WF adsorbed on W(110) by rev-vdW-DF2 -> minimum W-W bond length between adsorbate and surface 2.52 Å, internal W-F bond length of the adsorbate 1.89 Å